RuSe2 in P42/mnm was studied in HSE12s, where its lowest optical phonon frequency at Γ (imaginary shown as negative) equals -56.06 cm-1.